Calculated properties

Q: What does LDA give for a (010)-oriented monoclinic AlGa$_2$B$_2$P$_5$ surface [Cm, No. 8] (5.3-Å-thick slab)?
A: The E$_{vac}$ − E$_F$ is 5.43 eV.

Q: What does optB88-vdW give for a (100) surface slab of IrSr$_2$O$_3$ (around 7 Å in thickness, indices relative to the ordered structure's axes, outermost Ir exchanged for Cu)?
A: The density of states within about 0.2 eV of the Fermi energy is 0.262 states/eV per atom.

Task: estimate the MS0 result for a (100)-oriented tetragonal In$_2$Se$_5$ surface [I4/m, No. 87] (10.9-Å-thick slab).
Answer: calculated E$_g$ (direct) 1.809 eV

Q: What does HSE give for Sb-site Sn (SnSb) (site 3 of 4) in monoclinic InNa$_3$Sb$_2$ [P2$_1$/c, No. 14] (1 out of 16)?
A: The calculated largest energy gap near the Fermi level is 0.283 eV, the calculated energy gap between occupied and unoccupied states is 0.161 eV, the total spin magnetic moment of the cell is 1 Bohr magnetons and the maximum site-projected spin moment is 0.272 Bohr magnetons.

Task: estimate the rVV10 result for a neutral Nb antisite on the Mo site (NbMo) (next to 8 Mo) in tetragonal Mo$_5$NbTi$_2$ [I4/mmm, No. 139] (32-atom supercell, referenced to the pure elements) (remark: doubtful: it includes the strain energy of another functional's geometry).
Answer: defect formation enthalpy ΔH$_f$ 0.22 eV

Task: estimate the vdW-DF3-opt2 result for the (110) surface of BaPdGa [P213] (9.6 Å film).
Answer: density of states within about 0.2 eV of the Fermi energy 0.660 states/eV per atom

Q: What does BEEF-vdW give for the (010) surface of Ru2CuAl3 [Cmmm] (6.2 Å film)?
A: The E$_{vac}$ − E$_F$ is 4.91 eV.

Q: What does GGA-PBEsol give for a (10$\bar{1}$0) surface slab of Cd$_2$Sm (~9 Å thick, outermost Cd replaced by Ag)?
A: The calculated electronic band gap is 0.00 eV.

Q: What does MACE-MPA-0+D3(BJ) (machine-learned potential) give for K substituting for Cs in CsCl2 [I4/mmm] (1 in 10)?
A: The substitution energy E$_{sub}$ is 0.19 eV.

Q: What does GGA-PBEsol give for neutral interstitial H (H$_{i}$) in rhombohedral FeLaCa$_2$O$_6$ [R$\bar{3}$, No. 148] (supercell size: 40 atoms) (remark: not the ground state)?
A: The total spin magnetic moment of the cell is 11 Bohr magnetons and the maximum site-projected spin moment is 2.182 Bohr magnetons.

Q: What does GGA-PBEsol give for ScSb [P63/mmc]?
A: The density of states within about 0.2 eV of the Fermi energy is 0.213 states/eV per atom.

Task: estimate the r²SCAN result for trigonal Al$_3$CuLa$_3$Si$_2$ [P31m, No. 157].
Answer: a 7.240 Å and c-axis length 4.391 Å

Q: What does HSE give for a (110)-oriented cubic InCuPdHf surface [F$\bar{4}$3m, No. 216] (6.8-Å-thick slab)?
A: The E$_{vac}$ − E$_F$ is 4.31 eV.

Task: estimate the r2SCAN+D4+SOC result for a neutral Ag vacancy defect (VAg) in trigonal Cu$_7$Ag$_2$ [P$\bar{3}$1m, No. 162] (supercell size: 27 atoms).
Answer: density of states within about 0.4 eV of the Fermi energy 0.281 states/eV per atom

Task: estimate the HSE result for the (11-20) surface of RbLi2BiCl6 [R-3] (9.9 Å film) (remark: doubtful: the cell's symmetry or starting geometry may have kept it from a lower structure).
Answer: calculated E$_g$ (direct) 4.401 eV

Q: What does PET-OMAD-S (machine-learned potential) give for hexagonal GaPdMg [P$\bar{6}$2m, No. 189]?
A: The Hill-averaged shear modulus G$_H$ is 37.95 GPa, the Young's modulus E in the Hill approximation is 99.90 GPa, the elastic stiffness coefficient c$_{11}$ is 163.3 GPa, the elastic stiffness coefficient c$_{12}$ is 82.58 GPa, the elastic stiffness coefficient c$_{13}$ is 74.60 GPa and the elastic stiffness coefficient c$_{33}$ is 85.90 GPa.

Task: estimate the MACE-MPA-0 (machine-learned potential) result for a (11$\bar{2}$0)-oriented rhombohedral Nb$_3$ZrC$_3$ surface [R3m, No. 160] (4.7-Å-thick slab).
Answer: surface energy per unit area 2.56 J/m²

Task: estimate the r2SCAN+D3(BJ) result for a two-dimensional (2D) nanosheet of monoclinic Sb$_3$AsSe$_6$ [P2$_1$/m, No. 11] (1-layer slab).
Answer: harmonic mean of the directional hole effective masses 1.299 m₀

Q: What does r²SCAN give for ScTaO4 [P21/c]?
A: The calculated largest energy gap near the Fermi level is 3.114 eV and the calculated energy gap between occupied and unoccupied states is 3.114 eV.

Q: What does rMS-RPBEl give for the (11-20) surface of TiPdGe [P-6m2] (10.6 Å film) (remark: doubtful: it includes the strain energy of another functional's geometry)?
A: The surface energy per unit area is 1.74 J/m².

Q: What does PET-OMAD-S (machine-learned potential) give for Ca3Hg2As2P2 [Cm]?
A: The formation energy is -0.74 eV per atom.

Q: What does HISS give for AlIn8As9 [R3m] (far pair) (remark: doubtful: it includes the strain energy of another functional's geometry)?
A: The energy of the pair relative to the two isolated defects is -0.054 eV.

Task: estimate the BLYP result for tetragonal Al$_8$Cu$_3$Ni$_3$Ir$_2$ [P4mm, No. 99].
Answer: density of states within about 0.4 eV of the Fermi energy 0.332 states/eV per atom

Task: estimate the GGA-PBEsol result for tetragonal IrRuLaB$_2$ [I$\bar{4}$m2, No. 119].
Answer: calculated electronic band gap 0.00 eV

Task: estimate the HSE result for Sc-site Te (Te$_{Sc}$) in zircon-type scandium vanadate (1 out of 8).
Answer: a 6.796 Å, c-axis length 6.178 Å, mean distance between the dopant and its 8 nearest neighbours 2.318 Å and relative change in mean atomic volume 1.942 %

Q: What does OFR2 give for CuAu-type IrNb?
A: The density of states within about 0.4 eV of the Fermi energy is 0.819 states/eV per atom.

Q: What does DD-PBE0+SOC give for Ge-site Sn (SnGe) (site 3 of 12) in monoclinic Ge$_3$Si [Pm, No. 6] (1 out of 24)?
A: The calculated largest energy gap near the Fermi level is 0.439 eV and the calculated energy gap between occupied and unoccupied states is 0.439 eV.

Q: What does PET-OMAD-S (machine-learned potential) give for a (110)-oriented tetragonal ZrMgN$_2$ surface [I4$_1$/amd, No. 141] (14.1-Å-thick slab)?
A: The surface energy per unit area is 2.63 J/m².

Task: estimate the GGA-PBEsol result for Sc2Pd4ZnIn [R-3m].
Answer: volume 16.2 Å³ per atom

Q: What does GGA-PBEsol give for the (110) surface of Cu2In2Sb [C2/m] (10.5 Å film)?
A: The surface energy per unit area is 0.37 J/m².

Task: estimate the vdW-DF2 result for Ti2V3W [R-3m].
Answer: density of states within about 0.4 eV of the Fermi energy 1.676 states/eV per atom

Q: What does LDA give for Se substituting for Ge (site 1 of 2) in GeS2 [Fdd2] (1 in 12) (remark: doubtful: it includes the strain energy of another functional's geometry)?
A: The substitution energy E$_{sub}$ is 2.30 eV.